Simulation summary

r2SCAN on HSE06 geometries predicts that the v_{Al}-Sc_{Al} complex in wurtzite AlN (charge 0, spin 3/2, about Cs symmetry, nucleus: N with 3 Al at 1.88 to 1.91 Å, 3.5 Å from the atom with the most spin) (remark: in a test radical the isotropic part was over 25% off the all-electron value) has an a_iso(¹⁴N) of 16.3 MHz and a dipolar hyperfine coupling T of ¹⁴N (A∥ = A_iso + 2T) of 10.8 MHz.
r2SCAN on HSE06 geometries predicts that the Ga_{i}-Cd_{Ga} complex in α-GaN (charge +1, spin 1/2, about Cs symmetry, nucleus: N with 4 Ga at 1.94 to 1.95 Å, 5.01 Å from the atom with the most spin, mean of 2 alike) (remark: this charge is never the stable one; in a test radical the isotropic part was over 25% off the all-electron value) has an a_iso(¹⁴N) of 5.03 MHz and a dipolar hyperfine coupling T of ¹⁴N (A∥ = A_iso + 2T) of 0.45 MHz.